Calculated properties

| Crystal | System | Functional | Remark | Mean bond length of F bound to 1 cation (at the face with the lower vacuum level) [Å] | Mean Bader charge of F bound to 1 cation (at the face with the lower vacuum level) [e] | Mean cation–F bond length for 2-coordinate F on the lower-vacuum-level side [Å] | Mean Bader charge on F atoms coordinated by 2 cations on the lower-vacuum-level face [e] | Mean cation–O bond length for 3-coordinate O on the lower-vacuum-level side [Å] | Mean Bader charge on O atoms coordinated by 3 cations on the lower-vacuum-level face [e] |
|---|---|---|---|---|---|---|---|---|---|
| unsupported 8-cation-layer ZrO2 (100) slab cleaved from the tetragonal P42/nmc phase | HF adsorbed on both surfaces at 3 per 37 Å² each, indexed to lattice parameters 3.6, 3.6 and 5.2 Å | r²SCAN+rVV10 | not checked against measurements; it may have no barrier to the lower form; sensitive to the arrangement of H; only metastable | 2.01 | -0.75 | 2.17 | -0.80 | 2.08 | -1.30 |